## Ge(001)-(2×1) with all other surface sites capped by Cl, reaction Ge2H6(g) → Ge2H5* + H* (dissociative adsorption) at the two atoms of one dimer (bare Ge and bare Ge), periodic surface cell, 2.56 nm²
r2SCAN+rVV10 results
r(Ge-Ge), bond formed, in the product geometry: 2.44 Å
r(H-Ge), bond formed, in the product geometry: 1.53 Å